Simulation summary

formula & case & method & remark & bond dissociation energy at 0 K [eV] \\
\hline
the gas-phase dissociation SiOBr2 → SiOBr + Br & - & CCSD(T)//ωB97X-D3(BJ) & not checked against measurements & 3.51 \\
SiCl₃ + SiHCl₂ dissociation channel of the isolated Si₂HCl₅ molecule & parent molecule: pentachlorodisilane & ωB97M-V//ωB97X-D3(BJ) & not checked against measurements & 3.32 \\
TiCl₃ + SiH₃O dissociation channel of the isolated TiCl₃(OSiH₃) molecule & - & PBE0-D3(BJ)//ωB97X-D3(BJ) & not checked against measurements & 4.57 \\
Ru(O₂CH) + O₂CH dissociation channel of the isolated Ru(O₂CH)₂ molecule & - & CCSD(T)//ωB97X-D3(BJ) & not checked against measurements & 4.72 \\
the gas-phase dissociation TiOBr → TiBr + O & - & PBE0-D3(BJ)//ωB97X-D3(BJ) & not checked against measurements & 6.77 \\
the gas-phase dissociation Bi(SH)2 → Bi(SH) + SH & - & r²SCAN-D4//ωB97X-D3(BJ) & not checked against measurements & 1.99 \\
the gas-phase dissociation Cr(acac)2 → Cr(acac) + acac & acac: acetylacetonato & PBE0-D3(BJ)//ωB97X-D3(BJ) & not checked against measurements & 5.32 \\
gas-phase dissociation TiCl(OMe)2 → Ti(OMe)2 + Cl & - & r²SCAN-D4//ωB97X-D3(BJ) & not checked against measurements & 5.02 \\
dissociation of gaseous Si(CF₃) into Si and CF₃ & - & r²SCAN-D4//ωB97X-D3(BJ) & not checked against measurements & 2.66 \\
gas-phase dissociation SiH3(OMe) → SiH3 + OCH3 & - & r²SCAN-D4//ωB97X-D3(BJ) & not checked against measurements & 4.34 \\
the gas-phase dissociation BH2Br → BHBr + H & - & ωB97M-V//ωB97X-D3(BJ) & not checked against measurements & 4.49 \\
gas-phase dissociation MoMe(CO)2 → Mo(CO)2 + CH3 & - & PBE0-D3(BJ)//ωB97X-D3(BJ) & not checked against measurements; a ground state's spin is unsure & 2.52 \\